Computed values

Crystal, Symmetry, System, Method, Calculated smallest direct gap [eV]
ordered ZrSi0.5Ge0.5O4, #47, -1.5% biaxial strain parallel to (010), HSE06@PBE, 3.523
ScGaAlN3, #107, -, DFT (LDA), 0.651